First-principles data

Compound	Space group	Theory	Result
rhombohedral Au₃TaSe₃S	No. 160	HSE06	density 7.723 g/cm³; mean distance to the nearest neighbour 2.448 Å; lattice constant a 8.499 Å; lattice constant c 10.73 Å; mean distance from Se to its 4 nearest neighbours 2.572 Å; mean distance from S to its 4 nearest neighbours 2.453 Å
hexagonal Nb₃MoCo₃	No. 183	r2SCAN	density 9.299 g/cm³; mean distance to the nearest neighbour 2.512 Å; lattice constant a 4.862 Å; lattice constant c 4.811 Å; mean distance from Mo to its 14 nearest neighbours 2.809 Å; mean distance from Nb to its 14 nearest neighbours 2.863 Å